Computed values

## PbGe₂Si₅ in Pmm2, No. 25, 2 GPa
HSE06 hybrid DFT results
theoretical band gap: 0.42 eV